Compound	Space group	Method	Remark	Mixing enthalpy with respect to I-4 HgZn4STe4 and I-4 HgCd4STe4 [meV per atom]
ordered Hg0.2Zn0.4Cd0.4S0.2Te0.8	C2	GAM	-	2.548
ordered Hg0.2Zn0.2Cd0.6S0.2Te0.8	P1	r²SCANh	doubtful: it includes the strain energy of another functional's geometry	1.911